intermetallic KSrBi in P4/nmm, tetragonal
functional: HSE06
effective mass of electrons: 0.17 m0